Computed values

Within DFT (r2SCAN), Cl diffusion along the (10-11)[1-210] symmetric tilt grain boundary in hcp Ru (remark: this method missed its lab check) is found to have an E_seg relative to the most stable bulk Ru site (negative = bound) of -0.69 eV. Within CCSD(T)//ωB97X-D3(BJ), the fragmentation of an isolated WF5(SH) molecule into WF5⁻ and SH upon electron attachment (remark: not checked against measurements; some of this molecule's thresholds have a large triples correction) is found to have a thermochemical threshold at 0 K of -0.07 eV. Pt_Au at the (111) CTB in cubic Au (gold) (Fm-3m) was studied in r²SCAN (VASP) (remark: this method missed its lab check), where its change in fault energy per 1% of sites, estimated for a dilute random solid solution equals 1.3 mJ/m². The V_O–Al_Si complex in zircon (ZrSiO4) (charge +1, atom: Al with 4 O at 1.71 to 1.97 Å, part of the defect) was studied in DFT (r2SCAN), where its ground-state q_Bader(Al) equals 2.46 e. The reaction Zr-O + H2 → Zr-H + H-O of one molecule with one Zr-O bond in amorphous Zr2Al2O7 (at one 2.12 Å bond picked for a low transition state, with the attacked Zr bonded to 6 O, and the leaving O to 2 Al and 1 Zr at angles of 108° and 130° to the bond) was studied in PBE0-D3(BJ) on r²SCAN+rVV10 geometries (remark: barely checked against measurements; a learned potential made the glass; probably about 0.2 eV too low, to judge by coupled cluster on molecules; the search is unsure in glasses with a metal; the attacked bond doesn't fully break), where its ΔE‡ (relative to the separated gas molecule and glass) equals 1.09 eV and its activation barrier ΔE‡ referenced to the molecule's most stable precursor state at the bond equals 0.82 eV. The etch step F2(g) → F (on a further H) + F (on a further N), with the surface's N-H parted, which frees HF (the first reaction of F2 near the Si-N back bond of (*N)3SiF) on amorphous Si3N4 with 4.3 F and 4.3 NH per nm² (near the site: one N that starts bonded to Si at 1.74, Si at 1.77 and Si at 1.79 Å, 1.16 nm² cell) was studied in r²SCAN+rVV10 (remark: this method missed its lab check on barriers; another bond may react more easily; its edge-sharing tetrahedra may be unusually reactive; no saddle was found; one patch of a glass that a learned potential made; one site of one small amorphous model; the barrier from the intact adsorbed state is unknown; the surface is metastable, as it has a lower form), where its activation energy barrier with the start of the path taken as zero equals 0.00 eV. O trapped at a vacancy of W in W2C (P-31m) was studied in r²SCAN+rVV10 on rescaled r²SCAN geometries (remark: not checked against measurements), where its log10 of the vacancy concentration per host atom required to trap 50% of the O at 100 °C equals -19.0, its log10 of the vacancy concentration per host atom required to trap 50% of the O at 400 °C equals -10.6 and its log10 of the vacancy concentration per host atom required to trap 50% of the O at 800 °C equals -6.7. Within harmonic transition-state theory on rev-vdW-DF2, Cu(hfac)(cod)* → Cu(cyclo[CCH2CH2CHCHCH2CH2CH])(hfac)* + H* on the Al-terminated θ-CuAl2(001) surface with 3.8 C2H5 nm⁻² preadsorbed (1.83 nm² cell, cod: 1,5-cyclooctadiene, hfac: hexafluoroacetylacetonate) (remark: this method missed its lab check on clean surfaces' barriers; the barrier may be too high, as the path starts above the reactants' lowest state; the surface itself rearranges; the layer rearranges into a higher form than its reference, and a lower one may exist; may be too fast, as any rise to the separated fragments isn't counted) is found to have a log10 of the reactive sticking coefficient at 300 °C, neglecting site blocking by the layer of 0.0.